First-principles data

magnesium zinc oxide (Mg2ZnO3) [#139], under biaxial strain of +1% in the (100) plane, other dimensions fixed | mBJ | mean electron mass: 0.38 electron masses
InAlB2As4 [I-42m] | DFT-PBEsol (remark: doubtful: the gap is so narrow that the bands may be inverted) | mean electron mass: 0.23 electron masses
potassium cadmium bismuth bromide (KCdBiBr6) [#149] | DFT-PBEsol (remark: doubtful: two programs disagree under PBEsol) | mean electron mass: 0.61 electron masses
cadmium metastannate [#155] | DFT-PBEsol | mean electron mass: 0.15 electron masses
SrCaPd2O6 [Amm2] | DFT (LDA) | mean electron mass: 1.08 electron masses
Br5ClGeRb2 [#107] | GLLB-SC | mean electron mass: 0.51 electron masses
BaYLiTe3 [P21/m] | DFT-PBEsol | mean electron mass: 0.40 electron masses
beryllium mercury sulfide (Be3HgS4) [#215] | DFT (r2SCAN) | mean electron mass: 0.22 electron masses